Calculated properties

* AuTi4C2Sb (P-6m2): PET-OMat-S (machine-learned potential) heat of formation -0.69 eV per atom
* Pt3Ag2 (I4/mmm): PBEsol heat of formation 0.01 eV per atom
* Ga3Al2P4Sb (R3m): SCAN+rVV10 (remark: doubtful: it includes the strain energy of another functional's geometry) heat of formation -0.44 eV per atom
* W2MoCrC3N (P1): PBEsol heat of formation -0.21 eV per atom